Ag$_{2}$GeTeS$_{2}$ (Imm2) by r2SCAN+rVV10 -> nearest-neighbour Ge–S distance 2.20 angstrom, nearest-neighbour Ag–S distance 2.52 angstrom, nearest-neighbour Ge–Te distance 2.66 angstrom
MoHoO4Br (P-1) by DFT (r2SCAN) -> nearest-neighbour Mo–O distance 1.74 angstrom, nearest-neighbour Ho–O distance 2.24 angstrom, nearest-neighbour Ho–Br distance 2.88 angstrom